HfF4 in amorphous form, reaction Hf* + 4 F* + HI(g) → Hf vacancy + HfF3I(g) + HF(g) at a top Hf atom (originally bonded to 6 F), 1.39 nm² cell by RPBE//r²SCAN+rVV10 (remark: r2SCAN+rVV10 missed its lab check on which materials etch; one site of one small amorphous model) => overall reaction energy per removed atom 1.06 eV
reaction Ni(iPr-dad)* → Ni* + iPr-dad* on Al/Ni-terminated NiAl(110), iPr-dad: 1,4-diisopropyl-1,4-diazabutadiene by rev-vdW-DF2 (remark: this method missed its lab check; only an estimate, as no saddle converged) => forward activation barrier from the adsorbed reactant 0.49 eV
polar orthorhombic Hf0.5Zr0.5O2 (space group 29) with cation-site Bi at 12.5% and compensating O vacancies on 3.12% of the O sublattice, stress-free, one quasi-random Hf14Zr14Bi4O62 cell by DFT-LDA => average clamped static dielectric constant 25.7, static dielectric constant along the long a axis at fixed strain 22.5, constant-strain static dielectric constant, b-axis component 26.6, static dielectric constant along the polar c axis at fixed strain 28.0
a-In-Ga-O (cation ratio In:Ga = 1:1), O atom (bonded to 1 In and 2 Ga; 2.56 Å from the defect) at an O vacancy holding one H (charge -1; as H on metal; the missing O was bonded to 3 In; nearest metals In at 1.6 Å, In at 2.1 Å, Ga at 3.1 Å, In at 3.5 Å and In at 3.6 Å) by DFT (r2SCAN) (remark: such values missed their lab check; a learned potential made the glass; it may ionize in a larger cell; metals trap two of the electrons, and in HSE06 such forms are almost never as stable as charge +1) => ¹⁷O quadrupole coupling constant (C_Q) 6.32 MHz, EFG asymmetry parameter η 0.36
near-interface Si dangling bond backed by three O, SiO2 on Si(001), 3.1 Å into the amorphous SiO2 from interface 1, total charge 0, reaction: Si• + H2 → Si-H + H by DFT (r2SCAN) (remark: one path at one site in one model; an end point may not be fully relaxed; the same calculation in HSE06 missed its lab check) => IS energy referenced to the separated reactants, neutral dangling bond and gas-phase H2 -0.04 eV, E_TS − E(DB⁰) − E(H2, gas) 0.42 eV, asymptotic reaction energy (separated reactants to separated products) 0.38 eV
wurtzite AlN [P63mc], aluminum vacancy, net spin 2 μB at charge +1 and 3 μB at charge 0 by DD-r²SCAN (remark: may be a broken-symmetry spin state; such values missed their lab check) => emission FWHM at 0 K for electron capture in charge state +1 0.43 eV, free-to-bound emission linewidth at 0 K (hole capture in charge state 0) 0.53 eV
pseudomorphic Co film on Al(100) by DFT (PBEsol) (remark: the same calculation in r2SCAN+rVV10 missed its lab check on wetting) => film growth energy per atom for monolayer 3, referenced to the relaxed bulk metal 0.07 eV
monoclinic (P21/c) Hf0.5Zr0.5O2 with In on 6.25% of the cation sites and Ta on 6.25% of the cation sites, stress-free, one quasi-random Hf14Zr14In2Ta2O64 cell by r²SCAN+rVV10 => In effective coordination number 6.5, average bond length of In 2.188 Å, Hf effective coordination number 6.7, average bond length of Hf 2.127 Å, Zr effective coordination number 6.7, average bond length of Zr 2.139 Å
Gd-doped monoclinic HfO2 (P21/c) with Gd on 12.5% of cation sites and charge-compensating vacancies on 3.12% of O sites, clamped to the polar phase's (001) plane at 0% biaxial strain, in its own lowest orientation, one quasi-random Hf28Gd4O62 cell by r²SCAN+rVV10 => Q_Bader(Gd), mean 2.20 e, Q_Bader(Hf), mean 2.71 e, Q_Bader(O), mean -1.37 e
Cl2 adsorbate on a fluorinated α-Al2O3(0001) slab, 15.3 bridging F atoms/nm², coverage 0.73 per nm², intact by HSE06-D3//r²SCAN+rVV10 (remark: not checked against measurements) => adsorption energy (negative if bound) -0.23 eV
a-In-Zn-O (cation ratio In:Zn = 1:3), Zn atom (neighbours O at 1.90, 1.93 and 1.96 Å; nearest metal Zn at 2.83 Å; 2.27 Å from the defect) at an O vacancy (charge +2; the missing O was bonded to 1 In and 3 Zn; nearest metals Zn at 2.1 Å, In at 2.2 Å, Zn at 2.3 Å, Zn at 2.4 Å and In at 3.4 Å) by DFT (r2SCAN) (remark: such values missed their lab check; a learned potential made the glass; includes a lasting rearrangement of the glass) => ⁶⁷Zn C_Q 48.8 MHz, EFG asymmetry parameter η 0.19
one cadmium atom on an unsupported 1H-TaS2 monolayer with a pair of sulfur vacancies stacked directly above one another in the two faces by r²SCAN+rVV10 on rev-vdW-DF2 geometries (remark: this method missed its lab check; noisy, as this method makes the sheet falsely magnetic) => E_ads at the most favorable site, referenced to the isolated atom, positive for binding 1.75 eV, E_TS − E_free atom for penetration through the sheet 0.56 eV, relative energy of the deepest site (zero: adatom on pristine sheet) -1.13 eV, transition-state energy for passing through the sheet, relative to an adatom on the pristine sheet 1.18 eV
bare Co(0001), reaction aniline → C6H6N* + H* (by C-H scission), 0.84 nm² cell, gas at 10 Pa by transition-state theory on r²SCAN+rVV10 (remark: this method missed its lab check on sticking probabilities; assumes that the H is carried off; with estimated vibrations) => base-10 logarithm of the per-site net rate in s⁻¹ at 150 °C, assuming no competing reactions 1.2, base-10 logarithm of the per-site net rate in s⁻¹ at 250 °C, assuming no competing reactions 3.5, base-10 logarithm of the per-site net rate in s⁻¹ at 350 °C, assuming no competing reactions 4.3, base-10 logarithm of the per-site net rate in s⁻¹ at 450 °C, assuming no competing reactions 4.3
amorphous form of InGaZnO4, In atom (neighbours O at 2.04, 2.11 and 2.12 Å; H at 1.71 Å; nearest metal In at 3.23 Å; 1.71 Å from the defect) at an O vacancy holding one H (charge -1; as H on metal; the missing O was bonded to 3 In and 1 Zn; nearest metals Zn at 1.6 Å, In at 1.9 Å, In at 2.4 Å, In at 2.4 Å and Ga at 3.5 Å) by LAK ΔSCF on r²SCAN geometries (remark: not checked against measurements; a learned potential made the glass; metals trap two of the electrons, and in HSE06 such forms are almost never as stable as charge +1; without the cell's charged background, about 0.2 eV higher per unit of positive charge) => core-electron binding energy shift ΔCEBE of In 3d from the In mean in the defect-free film 0.11 eV
reaction Al(MeCp)I* → Al(MeCp)* + I* on Al/Sc-terminated Al3Sc(111) by optB88-vdW//rev-vdW-DF2 (remark: this method puts whole depositions too far uphill; an adsorbate has partly split) => energy of reaction with all species adsorbed separately -0.17 eV
methylated amorphous SiO2 with 2.8 Si-CH3/nm² and 1.4 OH/nm² (model of SiOCH), reaction O-H* + Al(iBu)3 → O-Al(iBu)2* + isobutane (Al(iBu)3 = triisobutylaluminium), 1.45 nm² cell, gas at 10 Pa by transition-state theory on ωB97M-V//r²SCAN+rVV10 (remark: r2SCAN+rVV10 missed its lab check on sticking probabilities; crowded by its periodic images; one patch of a glass that a learned potential made; the slab may have a lower form) => base-10 logarithm of the per-site net rate in s⁻¹ at 150 °C, assuming no competing reactions 4.3, base-10 logarithm of the per-site net rate in s⁻¹ at 250 °C, assuming no competing reactions 4.2, base-10 logarithm of the per-site net rate in s⁻¹ at 350 °C, assuming no competing reactions 4.1, base-10 logarithm of the per-site net rate in s⁻¹ at 450 °C, assuming no competing reactions 3.6